Computed values

compound  symmetry  system  functional  remark  result
Co2FeIr12  I4/m, #87  -  r2SCAN  -  mean atomic volume 14 Å³/atom
SnSb2O6  C2/c, #15  (001) biaxial strain, ε = -0.8%  HSE06  -  computed E_g 0.4 eV
CuGdO2  P63/mmc, #194  -  SevenNet-l3i5 (machine-learned potential)  -  G_Hill 29.51 GPa; VRH Young's modulus 81.31 GPa; elastic stiffness c11 152.0 GPa; elastic stiffness c12 62.70 GPa; elastic stiffness c13 87.43 GPa; elastic stiffness c33 269.5 GPa
Ga3Co4Ta  I4/mmm, #139  -  PET-OMat-S (machine-learned potential)  -  lowest optical-branch frequency at the BZ center (negative for an imaginary mode) 135.9 cm^-1
Ba3GeAlSn2  Imm2, #44  uniaxial [100] strain of -1.5%  HSE06  -  mean atomic volume 35 Å³/atom
In3Cu12Fe  P4/mmm, #123  -  MACE-MPA-0 (machine-learned potential)  -  mean atomic volume 14 Å³/atom
AlNi2Co  P4/mmm, #123  constrained to the CoNi2Ga lattice  LDA  -  orbital magnetic moment μ_L of the most magnetic species 0.061 Bohr magnetons
AgIn2Au6  C2/m, #12  -  BEEF-vdW  -  electronic density of states near the Fermi level (within about 0.2 eV) 0.272 states/eV per atom
C10H8  P21/c  at 0.5 GPa  rVV10  -  electron band mass 3.19 m_0
Ga4BN2P3  R3m, #160  -  PET-OMAD-S (machine-learned potential)  -  mean atomic volume 15 Å³/atom
NpRh2Ge2  I4/mmm  -  rVV10  -  electronic density of states near the Fermi level (within about 0.2 eV) 1.158 states/eV per atom; spin polarization near the Fermi level 58.84 %; largest atomic spin magnetic moment 3.792 Bohr magnetons
Sc4GeSe3  P2/c, #13  (001) biaxial strain, ε = -3%  PBEsol  -  electronic density of states near the Fermi level (within about 0.4 eV) 0.388 states/eV per atom; ΔE vs. the undeformed cell 15.81 meV/atom; half-trace of the in-plane stress tensor (compression negative) -4.266 GPa
Mo2Ru2Nb3  R-3m, #166  -  r2SCAN  -  volumetric mass density 10.03 g cm⁻³; mean nearest-neighbour (NN) spacing 2.721 Å; lattice constant a 4.449 Å; lattice constant c 19.49 Å; avg. NN distance at the Ru site (14 neighbors) 2.930 Å
C7H3ClN2O2  P-1, #2  at 1.5 gigapascals  GW (G₀W₀@HSE06)  -  computed E_g 5.7 eV
AlFeCuTi  F-43m, #216  -  PBEsol  -  bulk modulus 175 GPa
Au2Cu2Ni5  Immm, #71  (001) biaxial strain, ε = +2%  PBEsol+DMFT  -  maximum dynamically screened moment of a d shell in the paramagnetic state 0.359 Bohr magnetons; largest instantaneous d-electron local moment 1.022 Bohr magnetons; quasiparticle mass enhancement 2.484
WNb2MoSe8  Pmm2, #25  -  rVV10  -  lowest optical-branch frequency at the BZ center (negative for an imaginary mode) 19.37 cm^-1
Zn3CdS3Se  Amm2, #38  -  r2SCAN  -  hole effective mass (harmonic mean over directions) 0.403 m_0
Zn6STe5  P3m1, #156  (10-10) biaxial strain, ε = -3%  PET-OMat-S (machine-learned potential)  -  ΔE vs. the undeformed cell 13.53 meV/atom; half-trace of the in-plane stress tensor (compression negative) -2.675 GPa
CdCu2GeSe3Te  Cm, #8  -  r2SCAN  -  mean atomic volume 24 Å³/atom
BaBi2ZrO6  R3  -  r2SCAN  -  electron band mass 0.89 m_0
CoTiSi  P-62m, #189  [11-20]–[0001] shear strain: +0.75%  MS-B86bl  -  computed E_g 0.0 eV
CuLiPb2S2F2  P-4m2, #115  (001) biaxial strain, ε = -2.4%  PBEsol  -  hole effective mass (harmonic mean over directions) 0.946 m_0; ΔE vs. the undeformed cell 6.725 meV/atom; half-trace of the in-plane stress tensor (compression negative) -2.580 GPa
VNb8  I4/mmm, #139  -2.4% strain along [001], no Poisson relaxation  r2SCAN  -  mean nearest-neighbour (NN) spacing 2.771 Å; d_min(Nb–first shell) 2.754 Å; longest Nb bond length in the first coordination shell 3.321 Å
zirconium silicate  R-3m, #166  -  LDA  -  computed minimum direct energy gap 1.405 eV
nickel trialuminide  Pmmm, #47  (001) biaxial strain, ε = -1.6%  LDA  doubtful  ΔE vs. the undeformed cell 3.204 meV/atom
xenon difluoride  I4/mmm, #139  uniaxial [001] strain of -1.5%  mBEEF  -  electron band mass 1.49 m_0
Mn5Ge  R32, #155  -  HSE06  not the ground state; doubtful  mean atomic volume 17 Å³/atom
PtRh2ScB  P4/mmm, #123  -  PBEsol  -  electronic density of states near the Fermi level (within about 0.2 eV) 0.060 states/eV per atom
Li2Se2SbPS2  Pm, #6  -  PET-MAD-S 1.6 (machine-learned potential)  without LO-TO splitting  highest phonon wavenumber at q = 0 (without LO–TO splitting) 548 cm^-1
Ni3PO7  R3m  -  RPA@r2SCAN  not the ground state; doubtful: it includes the strain energy of another functional's geometry  E_form -1.1 eV per atom
MoRh  P4/mmm  -2.4% biaxial strain in the (001) plane  r2SCAN  -  strain perpendicular to the (001) plane 2.099 %